optB88-vdW//rev-vdW-DF2 gives the HCN* → CN* + H* step on the Si-terminated RhSi(011) slab (MnP prototype, axes b < a < c) (remark: not checked against measurements) a reaction energy for separately adsorbed reactants and products of -0.09 eV.
r2SCAN gives an O atom (bonded to 1 In and 3 Zn; 2.89 Å from the defect) at interstitial H (charge -1; as H on metal; nearest metals Zn at 1.7 Å, Zn at 1.7 Å, Ga at 2.8 Å, Zn at 3.4 Å and Ga at 3.5 Å) in amorphous InGaZnO4 (remark: such values missed their lab check; a learned potential made the glass; usually not the lowest form at this charge; includes a lasting rearrangement of the glass) a C_Q(¹⁷O) of -2.29 MHz and a η_Q of 0.31.
r2SCAN+rVV10 on rescaled rev-vdW-DF2 geometries gives Ge in place of one Ru atom in the top plane of the Al/Ru-terminated RuAl(110) surface (remark: the same calculation in rev-vdW-DF2 missed its lab check on pure metals; the slab may have a lower magnetic state) a substitutional formation energy E_form (Ge supplied by solid germanium, Ru removed to solid ruthenium) of -0.90 eV and a segregation energy relative to the equivalent site 4.2 Å below the surface (negative if this site is favored) of -1.85 eV.
TASK on r2SCAN geometries predicts that Si (Fd-3m) with Bi on 1.56% of the Si sites (7.7×10²⁰ cm⁻³) (periodic array of neutral dopants, at the undoped r2SCAN lattice, no spin-orbit coupling) (remark: not checked against measurements) has an electron–dopant scattering potential (rms matrix element × cell volume) for states 0.58 Å⁻¹ apart and 0.04 eV from the band edge of 58 eV Å³.
ωB97M-V//PBE0-D3(BJ) predicts that the gas-phase reaction MoF3 → MoF2 + F has a 298 K enthalpy of reaction of 528.5 kJ/mol.
PBE0-D3(BJ)//ωB97X-D3(BJ) predicts that the gas-phase EI fragmentation pathway ScF2 + e⁻ → ScF + F⁺ + 2e⁻ (remark: not checked against measurements) has a thermochemical threshold at 0 K of 23.87 eV.
LAK on r2SCAN+rVV10 geometries predicts that 2H-WS2 (P63/mmc) with As on 6.25% of the S sites (2.3×10²¹ cm⁻³) (bulk layered crystal, periodic array of neutral dopants, at the undoped r2SCAN+rVV10 lattice, no spin-orbit coupling) (remark: not checked against measurements) has a calculated undoped band-gap energy E_g0 of 1.193 eV.
r2SCAN+rVV10 gives lanthanum-doped GaN, hexagonal BN-like polymorph with planarity enforced, 25% cation-site doping (unstressed, disorder represented by a single Ga36La12N48 quasirandom cell) (remark: not checked against measurements) an a-axis lattice constant of 3.520 Å and a c lattice parameter of 5.092 Å.